| Crystal | Symmetry | System | Functional | Remark | Result |
|---|---|---|---|---|---|
| orthorhombic Mn2Rh3Si | Cmmm, no. 65 | (0 1 0) slab, 12.6 Å thick film | DFT (PBEsol) | - | density of states N(E) averaged over approximately EF ± 0.2 eV 0.586 states/eV per atom; electron spin polarization in an energy window around EF 35.30 %; largest single-site spin moment (m_max) 3.977 Bohr magnetons |
| TiAgCuAl9 | P4mm | Sn substituting for Al (next to 8 Al, 2 Cu and 2 Ti), 1 in 36 | r2SCAN meta-GGA | - | density of states N(E) averaged over approximately EF ± 0.4 eV 0.354 states/eV per atom |
| Al2S3 | C2/m | (100) surface, 22.3 Å film | MACE-MPA-0+D3(BJ) (machine-learned potential) | - | surface energy σ 0.41 J m-2 |
| monoclinic LiCrS2 | C2/m, no. 12 | neutral vacant lithium site (Va_Li), 32-atom simulation cell | rMS-RPBEl | doubtful | net magnetic moment of the simulation cell (spin only) 0.003 Bohr magnetons; largest single-site spin moment (m_max) 2.790 Bohr magnetons |